Compound	Symmetry	System	Theory	Remark	Substitution energy [eV]
Ga5AlN3P3	P3m1	O substituting for N (next to 4 Ga), 1 in 12	PBE+D3(BJ)	doubtful: it includes the strain energy of another functional's geometry	-1.69
hexagonal Sc-Al compound Sc2Al	#194	Si_Al center, 1 in 12	MACE-MPA-0 (machine-learned potential)	-	-0.55
trigonal CdMgSSe	#156	Ag_Cd center, 1 in 9	DFT-PBE	doubtful: it includes the strain energy of another functional's geometry	2.17
trigonal LiBaP (lithium barium phosphide)	#157	Ge_P center (next to 3 Ba and 6 Li), 1 in 9	DFT-PBEsol	-	1.82
tetragonal W-Au-Al compound W2AuAl5	#123	Zn_Au center, 1 in 4	PET-MAD-S 1.6 (machine-learned potential)	-	-1.36
monoclinic Au2P3 (gold phosphide)	#12	As_P center (3-fold site), 1 in 18	PET-OMat-S (machine-learned potential)	-	0.16
Al2H3P3O9	P63/m	Cl substituting for O (2-fold site), 1 in 18	DFT (r2SCAN)	doubtful: it includes the strain energy of another functional's geometry	4.74
tetragonal V-Ir compound VIr3	#139	Au_Ir center (site 2 of 2), 1 in 24	PET-MAD-S 1.6 (machine-learned potential)	-	1.10
Fe3C	Pnma	Mn substituting for Fe (13-fold site), 1 in 24	PET-OMat-S (machine-learned potential)	-	-0.05
NbWSe4	P-6m2	Sb substituting for W, 1 in 4	DFT (r2SCAN)	doubtful: it includes the strain energy of another functional's geometry	3.49
Ga4TeSeS2	P3m1	Br substituting for Te, 1 in 4	PBE+D3(BJ)	-	-0.18
Sn2S3Se	P3m1	Sb substituting for Se, 1 in 4	r2SCAN+D3(BJ)	-	1.90
rhombohedral La2TiBiO6 (lanthanum titanium bismuth oxide)	#146	Sn_Ti center, 1 in 4	RPBE	doubtful: it includes the strain energy of another functional's geometry	5.28
trigonal MoWSe2Te2	#156	Bi_Te center (site 3 of 4), 1 in 12	PET-OMat-S (machine-learned potential)	doubtful: it includes the strain energy of another functional's geometry	1.18
MgPd5P	P4/mmm	Cu substituting for Mg, 1 in 4	DFT-PBEsol	-	2.03
trigonal SiGe7	#156	Sb_Ge center (site 5 of 7), 1 in 28	DFT (r2SCAN)	doubtful: it includes the strain energy of another functional's geometry	0.85
cubic Mg3Ag2Te4 (magnesium silver telluride)	#215	Sb_Te center, 1 in 16	PBE+D3	doubtful: it includes the strain energy of another functional's geometry	1.78
hexagonal MoVS4 (molybdenum vanadium sulfide)	#187	Sc_V center, 1 in 4	PBE+D3(BJ)	-	-0.10
tetragonal dinickel boride	#140	P_B center, 1 in 8	DFT-PBE	doubtful: it includes the strain energy of another functional's geometry	0.04
trigonal TiSiC2	#156	Sc_Ti center (site 2 of 3), 1 in 9	DFT (LDA)	doubtful: it includes the strain energy of another functional's geometry	1.17
wurtzite AlP	P63mc	Mg substituting for Al, 1 in 18	DFT (LDA)	doubtful: it includes the strain energy of another functional's geometry	1.22
tetragonal CaMgF4 (calcium magnesium fluoride)	#109	Au_Ca center, 1 in 4	PBE+D3	doubtful: it includes the strain energy of another functional's geometry	9.59
MgZnO2	Cm	Se substituting for O (site 1 of 8), 1 in 16	DFT-PBE	-	4.12
ZrTaC2	P-3m1	Hf substituting for Zr (site 2 of 2), 1 in 9	PET-OMat-S (machine-learned potential)	-	-0.21
trigonal Ga3PAs2	#156	Ge_P center, under +0.5% of biaxial strain in the (0001) plane ({111} on the underlying cubic axes), 1 in 4	DFT (r2SCAN)	doubtful: it includes the strain energy of another functional's geometry	1.55
WMoS2Te2	P3m1	Bi substituting for W, 1 in 4	MACE-MPA-0 (machine-learned potential)	doubtful: it includes the strain energy of another functional's geometry	3.36
orthorhombic Ti3Ta2Si3 (titanium tantalum silicide)	#40	As_Si center (site 3 of 3), 1 in 12	rev-vdW-DF2	doubtful: it includes the strain energy of another functional's geometry	0.12
Rb3As	P63/mmc	S substituting for As, 1 in 6	DFT-PBE	-	-1.35
RuNbO4	Cmmm	Cl substituting for O (next to 2 Nb and 1 Ru), 1 in 16	PW91	doubtful: it includes the strain energy of another functional's geometry	2.17
hexagonal W2MoNbS8 (tungsten molybdenum niobium sulfide)	#187	Sb_W center, 1 in 6	PET-OMat-S (machine-learned potential)	doubtful: it includes the strain energy of another functional's geometry	4.91
Ga4TeSe2S	P3m1	Br substituting for S, 1 in 4	PBE+D3	doubtful: it includes the strain energy of another functional's geometry	0.77
manganese aluminum boride MAB phase	-	Fe_Mn center, 1 in 10	DFT-PBEsol	-	0.23